First-principles data

r2SCAN+rVV10 predicts that wurtzite Al0.75Sc0.25N with Si on 6.25% of the cation sites and compensating vacancies on 2.08% of the cation sites ((0001) film at -3% biaxial strain, one quasi-random Al32Sc12Si3N48 cell, uniform polarization reversal through the layered hexagonal structure) has an average relative displacement of anions and cations on polarization reversal of 1.226 Å and an effective anion charge averaged over the switching path of -2.91 e.